Computed values

## TiSn3O8 (Immm)
r²SCAN results
ρ$_{calc}$: 6.30 g/cm^3
formation energy with respect to competing phases: 28 meV per atom
cohesion energy: 5.31 eV per atom